{"formula": "tetragonal SnAuPd2", "sg": "#123", "case": "neutral Sn-site vacancy, 32-atom host supercell, chemical potentials taken from the elemental phases", "xc": "DFT-r2SCAN", "E_form [eV]": 0.89}
{"formula": "ZnEr", "case": "(110)-oriented film, with a thickness of about 7 Å", "xc": "DFT-PBEsol", "net magnetization [μB per atom]": 1.25}
{"formula": "K2Po", "sg": "Fm-3m", "xc": "DFT (LDA)", "calculated largest spacing between adjacent energy levels near the Fermi level [eV]": 1.514, "calculated energy gap between occupied and unoccupied states [eV]": 1.514}
{"formula": "monoclinic Mo3TiGe7Si", "sg": "#6", "case": "neutral Ti on the Mo site (site 3 of 3), 24-atom host supercell, chemical potentials taken from the elemental phases", "xc": "DFT (LDA)", "E_form [eV]": -0.29}